DFT results

Q: What does r2SCAN with HSE06's shift give for amorphous 50.5Al<sub>2</sub>O<sub>3</sub>·23.4Ta<sub>2</sub>O<sub>5</sub>·13.1La<sub>2</sub>O<sub>3</sub>·13.1SiO<sub>2</sub> (remark: a learned potential made the glass)?
A: The calculated Tauc gap is 5.26 eV and the refractive index at 633 nm is 1.824.

Task: estimate the r²SCAN result for amorphous Hf60Al16Zr16Ta8 oxide (remark: a learned potential made the glass).
Answer: static dielectric constant 18.8

Task: estimate the r2SCAN+rVV10 result for a-Hf<sub>0.62</sub>La<sub>0.22</sub>Zr<sub>0.16</sub>O<sub>0.849</sub>N<sub>0.694</sub> (remark: a learned potential made the glass).
Answer: density 8.349 g/cm³, Young's modulus 143 GPa, mean coordination of the cations 5.96, mean bond length 2.237 Å and formation energy -2.79 eV/atom

Q: What does r²SCAN give for amorphous Sn60Mg24Ge16 oxide (remark: a learned potential made the glass)?
A: The static dielectric constant is 12.8.

Q: What does r2SCAN+rVV10 give for amorphous Si oxynitride with 38% N (remark: a learned potential made the glass)?
A: The density is 2.678 g/cm³, the Young's modulus is 147 GPa, the mean coordination of the cations is 3.99, the mean bond length is 1.679 Å and the formation energy is -2.11 eV/atom.

Q: What does r2SCAN with HSE06's shift give for amorphous 56.2Al<sub>2</sub>O<sub>3</sub>·43.8SiO<sub>2</sub> (remark: a learned potential made the glass)?
A: The calculated Tauc gap is 5.96 eV and the refractive index at 633 nm is 1.617.

Task: estimate the r2SCAN with HSE06's shift result for a-Si<sub>0.6</sub>Al<sub>0.4</sub>O<sub>1.137</sub>N<sub>0.442</sub> (remark: a learned potential made the glass).
Answer: calculated Tauc gap 5.35 eV and refractive index at 633 nm 1.693

Q: What does r²SCAN give for a-(SnO<sub>2</sub>)<sub>0.788</sub>(Ga<sub>2</sub>O<sub>3</sub>)<sub>0.176</sub>(In<sub>2</sub>O<sub>3</sub>)<sub>0.036</sub> (remark: a learned potential made the glass)?
A: The static dielectric constant is 14.8.

Task: estimate the r2SCAN with HSE06's shift result for amorphous Sn65In26Al9 oxide (remark: a learned potential made the glass).
Answer: refractive index at 633 nm 2.066

Q: What does r2SCAN+rVV10 give for a-Al<sub>0.51</sub>Ba<sub>0.39</sub>Hf<sub>0.1</sub>O<sub>0.856</sub>N<sub>0.333</sub> (remark: a learned potential made the glass)?
A: The density is 4.797 g/cm³, the Young's modulus is 75.5 GPa, the mean coordination of the cations is 5.03, the mean bond length is 2.327 Å and the formation energy is -2.65 eV/atom.

Q: What does r²SCAN give for amorphous Zn58Ga24Mg18 oxide (remark: a learned potential made the glass)?
A: The static dielectric constant is 12.3.

Task: estimate the r2SCAN+rVV10 result for amorphous In73Sn27 oxide (remark: a learned potential made the glass).
Answer: density 6.831 g/cm³, Young's modulus 112 GPa, mean coordination of the cations 5.78, mean bond length 2.138 Å and formation energy -1.78 eV/atom

Q: What does r2SCAN+rVV10 give for amorphous 22Ta<sub>2</sub>O<sub>5</sub>·40.2ZrO<sub>2</sub>·37.8HfO<sub>2</sub> (remark: a learned potential made the glass)?
A: The density is 7.617 g/cm³, the Young's modulus is 127 GPa, the mean coordination of the cations is 6.28, the mean bond length is 2.070 Å and the formation energy is -3.44 eV/atom.

Q: What does r2SCAN with HSE06's shift give for amorphous 63.9SiO<sub>2</sub>·19Na<sub>2</sub>O·17B<sub>2</sub>O<sub>3</sub> (remark: a learned potential made the glass)?
A: The calculated Tauc gap is 6.58 eV and the refractive index at 633 nm is 1.478.

Task: estimate the r²SCAN result for Co<sub>61</sub>Fe<sub>5</sub>B<sub>34</sub> amorphous alloy (remark: a learned potential made the glass).
Answer: density 7.885 g/cm³, mean coordination 11.8, mean bond length 2.331 Å and formation energy -0.0298 eV/atom

Task: estimate the r2SCAN+rVV10 result for a-La<sub>0.68</sub>Hf<sub>0.32</sub>O<sub>1.146</sub>N<sub>0.342</sub> (remark: a learned potential made the glass).
Answer: density 7.177 g/cm³, Young's modulus 85.8 GPa, mean coordination of the cations 6.11, mean bond length 2.377 Å and formation energy -3.19 eV/atom